Na2CoCl4 (Pnma) by r2SCAN+U and HSE06 → strongest infrared line 291 cm-1, strongest infrared line's intensity 114 km/mol, total infrared intensity 816 km/mol, highest polar longitudinal frequency 343 cm-1
IrF5 (C2/c) by r2SCAN+rVV10 and HSE06 → strongest infrared line 534 cm-1, strongest infrared line's intensity 346 km/mol, total infrared intensity 1114 km/mol, highest polar longitudinal frequency 736 cm-1
La6IrO12 (R-3) by r2SCAN and HSE06 → strongest infrared line 316 cm-1, strongest infrared line's intensity 5873 km/mol, total infrared intensity 21249 km/mol, highest polar longitudinal frequency 639 cm-1
Cd4TeSe3 (P-43m) by r2SCAN+rVV10 and r2SCAN → strongest infrared line 166 cm-1, strongest infrared line's intensity 649 km/mol, total infrared intensity 1220 km/mol, highest polar longitudinal frequency 198 cm-1